Relaxed structures from a DFT study of amorphous Ru36W54C10; melt-quenched

They can include metastable forms, forms that only their symmetry keeps from distorting, and reference structures, such as a clean host or a free molecule. Many lattices were held, and may come from another functional. Learned potentials proposed many of the starting structures, and made any amorphous part.

A cell of the glass (14 C, 50 Ru and 76 W atoms), relaxed in PBEsol with its volume free:
140
Lattice="12.5506 0 0 0 12.5506 0 0 0 12.5506" pbc="T T T"
Ru 11.652 0.947 0.183
W 11.286 3.525 0.209
W 9.75 11.941 0.245
Ru 5.609 8.664 0.409
C 5.351 11.856 0.456
W 8.367 7.131 0.744
W 7.138 0.519 0.834
W 3.316 11.226 0.75
W 0.054 11.07 0.905
W 5.747 2.976 1.097
W 6.038 5.997 1.094
C 1.382 7.595 1.154
W 0.522 5.498 1.354
W 8.523 9.711 1.532
W 8.274 4.34 1.597
W 3.402 5.249 1.606
Ru 10.467 5.798 1.571
C 7.62 2.393 1.652
Ru 1.714 0.376 1.76
W 9.543 1.814 1.828
W 11.88 8.02 1.8
Ru 0.613 2.557 1.857
Ru 4.706 0.63 2.042
Ru 3.21 2.8 1.95
Ru 1.654 9.474 2.069
Ru 6.148 10.872 2.091
Ru 10.784 10.34 2.548
W 4.127 8.878 2.636
Ru 6.685 8.312 2.735
W 11.597 0.415 2.798
W 11.179 3.668 2.902
W 8.752 12.116 2.889
Ru 2.151 7.067 3.085
Ru 9.509 7.751 3.1
Ru 5.361 4.057 3.283
Ru 4.84 6.547 3.308
Ru 3.306 11.269 3.33
Ru 1.325 4.488 3.443
C 4.607 2.062 3.509
Ru 7.363 5.944 3.47
W 6.943 1.524 3.563
Ru 0.702 11.381 3.739
Ru 11.882 6.22 3.762
C 6.794 11.775 3.948
W 2.646 1.173 4.127
W 12.132 8.864 4.243
W 8.169 9.992 4.17
W 9.582 5.027 4.348
W 9.96 1.613 4.611
W 0.331 2.5 4.573
W 5.404 10.168 4.611
W 2.215 9.443 4.743
W 3.297 5.06 4.764
C 8.731 6.982 4.775
Ru 5.042 0.21 4.861
C 10.854 3.509 5.139
Ru 7.237 3.768 5.054
W 10.398 11.24 5.131
C 2.432 3.025 5.232
Ru 3.862 7.728 5.266
W 6.847 7.929 5.312
C 8.056 1.938 5.395
W 4.615 2.807 5.537
Ru 8.061 12.393 5.55
W 1.289 6.895 5.608
C 11.723 7.249 5.579
W 12.395 0.278 5.717
W 5.598 5.61 5.796
W 9.978 8.466 5.896
W 2.826 11.665 6.136
Ru 1.176 4.384 6.164
W 0.207 10.31 6.34
W 11.342 5.433 6.528
W 8.355 5.897 6.549
Ru 11.708 2.645 6.828
W 9.176 3.261 6.768
W 7.883 9.957 6.843
Ru 6.702 1.639 6.875
W 1.865 1.686 6.927
W 4.958 9.129 7.01
Ru 5.858 11.614 6.996
Ru 10.187 0.654 7.302
C 1.158 12.122 7.296
Ru 4.198 1.028 7.423
Ru 2.275 8.77 7.426
W 3.41 3.996 7.609
W 12.054 8.114 7.622
W 6.516 4.134 7.7
W 3.786 6.645 7.653
C 9.731 5.046 7.933
W 6.603 7.423 8.042
W 10.602 10.654 8.019
Ru 1.208 6.147 8.199
Ru 8.118 12.097 8.251
W 9.214 8.142 8.408
W 3.826 10.852 8.523
W 0.518 3.676 8.592
W 12.527 0.666 8.68
W 0.891 10.609 8.831
W 7.818 2.272 9.072
Ru 10.976 6.175 9.111
W 10.334 3.45 9.238
W 6.574 10.073 9.231
Ru 5.762 0.221 9.287
Ru 8.269 5.688 9.293
W 4.897 2.787 9.39
W 5.36 5.611 9.53
Ru 3.164 0.255 9.794
W 4.203 8.443 9.804
W 1.554 7.951 9.904
W 10.22 0.418 9.968
Ru 2.269 2.512 9.96
W 2.72 5.107 9.964
Ru 11.554 8.863 9.986
W 9.192 10.242 10.256
C 8.566 3.771 10.36
Ru 12.214 2.34 10.668
W 6.881 7.913 10.732
W 7.76 0 10.773
Ru 0.169 4.986 10.791
Ru 9.437 7.575 10.874
Ru 2.284 10.462 10.888
Ru 11.901 11.287 10.902
W 4.814 10.988 11.078
Ru 6.308 2.057 11.319
W 6.948 4.546 11.511
W 1.362 0.344 11.552
W 9.578 5.118 11.611
W 9.2 2.194 11.697
Ru 4.615 6.517 11.689
W 4.169 3.965 11.818
W 11.62 6.826 11.894
Ru 2.042 6.377 12.077
Ru 0.587 8.853 12.15
C 8.504 8.964 12.066
Ru 7.139 10.534 12.075
W 3.858 1.228 12.174
W 1.627 3.379 12.265
W 3.201 8.595 12.448
Ru 10.579 9.501 12.432

A cell of the glass (14 C, 50 Ru and 76 W atoms), relaxed in PBEsol with its volume free:
140
Lattice="12.5552 0 0 0 12.5552 0 0 0 12.5552" pbc="T T T"
W 10.289 9.466 0.056
W 3.665 9.825 0.139
W 4.028 3.162 0.378
C 7.926 5.357 0.516
W 5.827 5.591 0.545
W 3.672 0.064 0.59
C 1.671 9.324 0.567
W 8.988 1.843 0.652
W 3.01 5.556 0.744
W 6.083 8.716 0.828
Ru 11.69 11.597 0.787
W 11.472 2.494 0.999
C 6.944 1.433 1.092
C 2.609 1.868 1.059
Ru 1.28 3.515 1.069
W 9.887 4.871 1.061
Ru 8.964 11.689 1.071
W 0.266 5.973 1.348
W 0.931 0.774 1.417
W 12.381 8.824 1.411
W 6.143 11.787 1.482
Ru 8.432 9.107 1.849
W 7.489 3.758 1.873
W 1.872 10.944 1.92
W 2.313 7.957 1.999
Ru 7.658 6.708 2.097
Ru 5.344 1.792 2.222
W 10.441 7.221 2.436
W 4.7 7.004 2.52
C 6.483 10.036 2.49
Ru 4.266 9.949 2.589
W 10.454 0.392 2.731
W 4.902 4.266 2.697
Ru 7.719 0.874 2.938
W 10.515 10.102 2.887
Ru 2.808 2.66 2.981
Ru 3.758 0 3.139
Ru 9.787 2.771 3.238
W 2.283 5.409 3.232
Ru 0.061 2.229 3.384
W 11.849 4.612 3.359
W 9.048 5.147 3.742
W 8.038 10.99 3.696
Ru 0.336 7.134 3.823
W 0.665 9.661 3.824
Ru 0.256 12.158 3.753
W 6.219 8.606 3.974
Ru 6.469 5.663 4.137
W 8.699 7.885 4.422
Ru 5.512 11.304 4.432
W 7.217 3.106 4.494
W 3.171 8.208 4.52
Ru 4.582 1.967 4.767
W 2.062 1.005 4.856
W 2.712 10.839 4.882
Ru 3.944 4.382 5.026
Ru 11.153 8.796 5.033
Ru 9.022 0.887 5.139
C 0.277 5.471 5.103
W 10.845 11.503 5.119
W 1.454 3.621 5.163
Ru 10.702 6.195 5.211
Ru 6.519 0.911 5.516
C 6.954 9.986 5.457
W 11.401 1.643 5.563
Ru 2.172 6.179 5.77
W 5.027 6.721 5.865
Ru 9.364 3.443 5.963
Ru 8.946 10.095 6.056
Ru 11.861 4.085 6.319
W 7.923 5.729 6.284
W 0.973 8.97 6.341
W 4.906 9.692 6.371
Ru 4.164 12.437 6.415
W 0.503 11.913 6.578
Ru 5.974 3.716 6.708
W 7.143 8.231 6.754
C 2.195 0.742 6.869
Ru 3.224 2.612 6.901
W 6.894 11.491 7.023
W 9.836 7.869 7.073
W 0.037 6.564 7.18
Ru 0.591 2.025 7.351
W 9.535 12.284 7.483
W 7.914 1.805 7.595
Ru 3.792 5.062 7.561
W 3.196 7.818 7.557
Ru 2.561 10.526 7.606
C 11.827 8.352 7.747
W 11.233 10.266 7.701
W 10.342 5.387 7.88
W 5.312 1.389 8.089
W 1.423 4.457 8.11
C 4.279 9.403 8.324
W 10.509 2.835 8.374
Ru 8.127 4.265 8.362
W 5.947 5.973 8.446
Ru 8.701 9.862 8.781
W 11.558 0.504 8.919
W 2.526 0.634 8.868
W 4.653 11.426 8.919
W 8.265 6.952 9.045
W 0.904 8.588 9.087
W 6.262 9.225 9.119
C 9.289 0.911 9.189
Ru 0.703 11.256 9.255
Ru 6.008 3.348 9.393
Ru 3.284 3.085 9.476
W 7.344 12.234 9.471
W 2.903 6.435 9.7
W 10.546 8.052 9.747
W 0.448 2.786 9.925
W 0.05 5.961 9.897
W 3.314 9.135 10.101
W 8.33 2.383 10.376
W 9.966 5.084 10.444
C 8.255 8.546 10.38
Ru 10.939 10.632 10.357
W 4.838 1.017 10.732
Ru 4.698 5.143 10.802
C 12.375 8.023 10.778
C 4.706 3.115 10.946
W 7.424 5.07 10.948
Ru 6.286 7.511 10.925
Ru 2.773 11.66 10.937
Ru 10.721 2.362 11.045
Ru 1.931 4.557 11.177
W 9.718 12.5 11.201
W 0.183 0.309 11.303
Ru 5.456 10.957 11.347
Ru 2.199 1.783 11.511
W 0.667 10.076 11.514
W 7.865 10.114 11.637
Ru 7.249 0.313 11.903
Ru 12.008 4.409 11.922
W 1.48 7.513 11.909
Ru 6.506 2.836 12.147
Ru 11.204 6.947 12.114
W 8.617 7.244 12.171
Ru 4.099 7.43 12.153

A cell of the glass (14 C, 50 Ru and 76 W atoms), relaxed in PBEsol with its volume free:
140
Lattice="12.546 0 0 0 12.546 0 0 0 12.546" pbc="T T T"
W 1.272 0.406 0.235
W 7.903 1.053 0.31
C 7.083 3.326 0.549
W 2.843 8.657 0.529
W 12.443 8.629 0.587
Ru 5.723 7.661 0.82
C 12.371 1.93 0.945
W 11.168 3.923 0.9
Ru 5.702 12.302 1.005
Ru 4.323 4.039 1.174
C 2.626 5.054 1.195
Ru 9.371 11.647 1.247
W 1.565 3.139 1.254
W 1.03 6.441 1.284
W 3.25 11.367 1.262
Ru 3.692 1.53 1.68
W 8.633 4.275 1.653
W 8.209 7.238 1.689
Ru 0.946 10.52 1.672
W 7.328 9.88 1.785
Ru 10.681 6.421 1.853
W 11.689 12.499 2.084
Ru 6.522 2.152 2.217
W 10.376 9.354 2.263
Ru 9.575 1.671 2.353
W 6.277 5.138 2.353
W 3.928 6.62 2.363
Ru 4.541 9.439 2.436
C 5.879 11.138 2.654
Ru 12.299 2.407 2.967
Ru 2.075 8.386 3.038
W 1.679 0.228 3.053
Ru 12.523 5.064 3.119
Ru 7.555 12.347 3.137
W 2.371 4.676 3.344
Ru 12.285 7.848 3.262
C 9.813 7.62 3.419
W 6.208 7.71 3.438
W 4.716 0.161 3.532
W 4.728 3.143 3.789
W 10.32 3.815 3.86
C 2.745 6.642 4.037
W 0.015 10.622 3.953
Ru 2.396 2.199 4.142
Ru 7.479 3.722 4.117
W 2.825 10.63 4.092
W 9.917 11.452 4.079
W 8.365 6.213 4.204
W 8.432 9.185 4.291
W 5.956 10.165 4.537
W 11.816 0.774 4.801
W 9.006 1.607 4.796
Ru 5.656 5.639 4.876
W 11.018 6.235 4.866
Ru 6.452 1.42 4.99
W 3.926 8.131 4.989
Ru 10.809 8.856 5.154
W 0.373 3.7 5.434
W 1.265 6.46 5.397
Ru 1.094 8.95 5.573
Ru 3.206 4.144 5.724
W 7.65 11.821 5.761
W 1.693 12.414 5.865
Ru 9.043 4.375 6.027
W 4.611 11.85 6.001
Ru 6.905 7.922 6.06
C 0.413 1.734 6.193
Ru 4.047 1.715 6.178
C 4.732 9.729 6.237
W 6.043 3.517 6.4
W 11.898 10.801 6.434
W 10.776 2.704 6.625
W 9.98 0.017 6.803
W 4.208 6.11 6.843
W 9.334 7.014 6.934
W 9.11 9.789 6.945
W 2.775 10.1 7.002
Ru 11.4 5.468 7.212
Ru 7.215 5.645 7.283
W 8.233 2.058 7.362
W 2 2.213 7.383
Ru 6.509 10.242 7.423
W 1.636 5.065 7.505
W 6.028 0.707 7.724
Ru 11.693 8.411 7.708
Ru 4.58 8.328 7.757
W 12.376 0.599 7.917
W 1.625 7.958 8.128
Ru 4.152 3.786 8.154
W 3.437 12.278 8.376
Ru 12.27 3.324 8.523
Ru 8.257 11.968 8.495
Ru 9.26 4.205 8.595
W 7.204 7.928 8.695
Ru 0.949 10.783 8.808
W 10.817 10.9 8.842
Ru 5.453 5.856 9.037
Ru 6.633 3.534 9.077
C 5.601 9.33 9.286
W 10.174 1.672 9.385
W 0.115 6.137 9.405
W 3.047 6.243 9.538
Ru 4.608 1.73 9.623
W 9.978 7.013 9.552
W 2.144 3.44 9.681
W 3.551 9.801 9.81
W 5.832 11.399 9.767
Ru 1.86 0.813 9.927
Ru 8.549 9.743 9.85
Ru 7.769 5.746 10.009
W 7.3 1.198 10.083
C 0.273 4.24 10.279
W 11.951 8.818 10.275
Ru 12.134 0.005 10.51
W 10.786 4.394 10.582
W 5.124 7.677 10.652
Ru 4.482 4.203 10.777
C 10.309 10.126 10.785
Ru 9.521 12.055 10.834
Ru 1.652 7.725 11.036
C 9.04 1.53 11.159
W 0.098 2.451 11.308
W 8.346 3.526 11.351
W 1.362 10.594 11.351
W 3.897 12.399 11.425
C 6.159 0.078 11.53
W 7.53 8.045 11.623
W 1.589 4.966 11.72
Ru 2.912 2.332 11.806
Ru 11.78 6.591 11.872
C 3.329 10.354 11.862
Ru 7.515 10.992 11.975
W 5.532 2.201 12.113
W 9.332 5.957 12.166
Ru 9.88 8.729 12.195
W 6.405 5.319 12.252
Ru 3.731 6.243 12.324
W 5.277 9.886 12.254
W 10.638 1.28 12.447
W 11.475 11.012 12.399
